Computed values

According to r2SCAN+rVV10, rhombohedral Bi2Pb2Ca3O12 (space group R-3) has a density of 7.06 g/cm³ and a cohesive energy of 4.53 eV/atom.

At the r2SCAN+rVV10 level, the (0001) surface of AgTi2NbS6 (space group R-3) shows a work function of 4.11 eV.

According to r2SCAN, tetragonal CoZr2 (space group I4/mcm) has a density of 7.25 g/cm³ and a states at Fermi level of 0.88 per eV per atom.

According to r2SCAN, tetragonal HfGeAs (space group P4/nmm) has a volume of 18.4 Å³/atom.

At the PBE level, orthorhombic Au3Ba2Cs (space group Cmcm) shows an energy of formation of -0.60 eV/atom.

According to VASP (PBEsol), Ga-doped Ge (10^20.6 cm⁻³) grown at 800 °C has a log10 of the holes per cm³ of 20.60 and a log10 of the solubility per cm³ of 20.90.

At the r2SCAN level, hexagonal SnTiCu2 (space group P63/mmc) shows an energy of formation of -0.12 eV/atom.

At the r2SCAN with spin-orbit coupling level, Ca3SbAs (space group Pnma) shows a spin splitting at the valence edge in r2SCAN of 0.000 meV, a Rashba coefficient of the valence edge in r2SCAN of 0.00 eV Å, a spin splitting at the conduction edge in r2SCAN of 0.000 meV, a Rashba coefficient of the conduction edge in r2SCAN of 0.00 eV Å and a valley splitting of the valence edge in r2SCAN of 0.000 meV.

At the Serenity (CCSD(T)-in-PBE projector embedding) level, the (CH3)2NH molecule on a germanium–silicon surface dimer of (100)-oriented silicon strained by −3% shows a binding energy of the intact molecule of 1.48 eV, a barrier to moving the hydrogen of 1.07 eV, a binding energy of the split molecule of 2.25 eV and an energy released on splitting of 0.778 eV.

According to evGW0 from r2SCAN, rhombohedral ordered Na0.5Li0.5ScO2 (space group R-3m) has a least direct gap by evGW0 of 8.02 eV.

According to PBE with harmonic transition-state theory and trapping, H in Mo containing 10 ppm Sc at 250 °C and +0.8 GPa (remark: positive pressure is hydrostatic tension) has a log10 of the apparent D in m²/s of -8.219 and a log10 of the permeability in mol/(m s Pa^½) of -14.27.

At the r2SCAN level, rhombohedral NbSr3NaO6 (space group R-3c) shows a density of 4.93 g/cm³, an energy above competing phases of -36 meV/atom and a cohesive energy of 5.70 eV/atom.

At the r2SCAN level, orthorhombic Ga3Fe6Mn3Ge2 (space group Amm2) shows a volume of 13.1 Å³/atom.

According to r2SCAN+rVV10, monoclinic Sc4O4SeS (space group P2/m) has an energy of formation of -3.32 eV/atom.

At the DFT code (PBEsol) level, Si: silicon with 2 Cu and 1 H added, in charge state −1, structure 4676d5 shows an energy from the start of 0.15 eV.

At the r2SCAN level, rhombohedral Pd2SrBa2 (space group R-3) shows a calculated band gap of 0.00 eV.

According to r2SCAN+rVV10, hexagonal cesium cadmium orthophosphate (space group P63) has a density of 4.53 g/cm³, an energy above competing phases of 26 meV/atom and a cohesive energy of 4.65 eV/atom.

At the r2SCAN+rVV10 level, the (10-1) surface plane of monoclinic CuCsH2S2 (space group P21/c) shows a surface energy of 0.11 J/m2.

At the PET-OMat, on slabs that it relaxed and DFT didn't level, Y2GaH2 (space group P-3m1) shows a mean surface energy of the equilibrium shape, from slabs that a learned potential alone relaxed of 0.80 J/m², a share of the equilibrium shape on its main form of face, from slabs that a learned potential alone relaxed of 71 %, a flatness of the equilibrium shape, from slabs that a learned potential alone relaxed of 1, an elongation of the equilibrium shape, from slabs that a learned potential alone relaxed of 1.14 and a sphericity of the equilibrium shape, from slabs that a learned potential alone relaxed of 0.88.

According to our DFT code (LDA), titanium on (110)-oriented silicon capped with 1 atomic layers of BeTe has an electron barrier of 0.855 eV, a work of separation of 1.67 J/m² and a pinning slope S of 0.14.

At the r2SCAN level, cubic Pt4Mg8B (space group Fd-3m) shows an energy of formation of -0.70 eV/atom.

At the r2SCAN level, Ba4Zn2SiSb3 (space group Cm) shows a net moment of 0.00 μB/atom.

At the DFT code (PBEsol) level, SiO2: α-quartz with 2 F and 2 H added, and 1 O removed, in charge state +2, structure 14a007 shows an energy from the start of -1.15 eV.

At the PySCF (PBE-D3) level, CH3SeH on a Sn–Ge dimer of Si(100) at −3% strain shows a binding energy of the intact molecule of 0.703 eV, a barrier to moving the hydrogen of 0.235 eV, a binding energy of the split molecule of 1.84 eV and an energy released on splitting of 1.14 eV.